When hexagonal MnS (manganous sulfide) (space group P6$_{3}$mc) (fixed MgS cell) is calculated with HSE12s, the net magnetic moment is 2.50 μB/atom.
When tetragonal Mg-Co-Ga compound Mg$_{3}$Co$_{4}$Ga (space group P4/mmm) is calculated with GGA-PBEsol, the net magnetic moment is 0.19 μB/atom.